Crystal & Symmetry & Method & Result \\
\hline
Pt$_{5}$InGa & #123 & r²SCAN & principal component of the electric field gradient at the indium site -0.70 ×10²¹ V/m²; EFG asymmetry (In) 0.00; magnitude of e²qQ/h at the In site 13.1 MHz; highest-frequency In NQR line 2.18 MHz; principal component of the electric field gradient at the gallium site -0.59 ×10²¹ V/m²; EFG asymmetry (Ga) 0.00 \\
Sc5Mg2Cu2Ag & P4/mbm & r²SCAN & hyperbolic spectral bandwidth Δ(ħω) 0.00 eV; average imaginary part of the interband relative permittivity (800–2500 nm) 31 \\
FrSrAt3 & Cmcm & r2SCAN+rVV10 & average Bader charge of Fr 0.80 e; average Bader charge of Sr 1.51 e; average Bader charge of At -0.77 e \\
CsAu$_{3}$S$_{2}$ & #164 & r2SCAN+rVV10 & pressure coefficient of the band gap dE_g/dP -151 meV/GPa; calculated V(dE_g/dV) 2.64 eV; calculated hydrostatic deformation potential of the lowest direct gap (dE/d ln V) 4.29 eV; hydrostatic bulk modulus 17.4 GPa \\
Ti$_{3}$MnGa$_{2}$C$_{2}$ & #156 & r²SCAN & maximum spin moment within an atomic sphere 2.36 μ_B \\
(H$_{3}$O)FeMo$_{2}$O$_{8}$·2H$_{2}$O & #1 & r2SCAN+U+rVV10 & formation energy per atom -1.44 eV per atom \\
PbCl$_{6}$F$_{2}$ & #2 & r2SCAN+rVV10 & effective electron mass in the a direction 1.1 m_e; effective mass of electrons (2° from the normal to the a–c plane) 2.0 m_e; effective electron mass at 2° to the c direction 16 m_e \\
Rb$_{2}$Pb$_{2}$PaS$_{6}$ & #12 & r2SCAN+rVV10 & 450 nm reflectance 24 %; 550 nm reflectance 20 %; 633 nm reflectance 17 %; 650 nm reflectance 16 % \\